Calculations on an m-Hf0.5Zr0.5O2 (001) slab in vacuum (P21/c, 12 cation layers) (Hf and Zr in alternate planes, bare) with r2SCAN+rVV10 (remark: not checked against measurements) yield a mean bond distance from O to its 2 nearest-neighbor cations at the surface where the vacuum level is higher of 2.04 angstrom, a mean Bader charge on O atoms coordinated to 2 cations on the higher-vacuum-level face of -1.28 e, a mean bond distance from O to its 3 nearest-neighbor cations at the surface where the vacuum level is higher of 2.05 angstrom, a mean Bader charge on O atoms coordinated to 3 cations on the higher-vacuum-level face of -1.28 e, a mean bond distance from O to its 4 nearest-neighbor cations at the surface where the vacuum level is higher of 2.24 angstrom and a mean Bader charge on O atoms coordinated to 4 cations on the higher-vacuum-level face of -1.37 e.